DFT results

According to GGA-PBEsol, PbGe2Te3 [Cm] has a volume of 28.8 Å³/atom.
According to r²SCAN, AgHgSbO4 [I-4] has a density of states within about 0.2 eV of the Fermi level of 0.105 states/eV per atom.
According to r²SCAN, AgBSe2 [C2/c] has a mean electronic relative permittivity of 6.625 and a long-wavelength refractive index (mean over directions) of 2.574.
At the GGA-PBEsol level, In4Al2PBi5 [P3m1] shows a lowest optical phonon at the zone centre (negative if imaginary) of 15.35 cm⁻¹.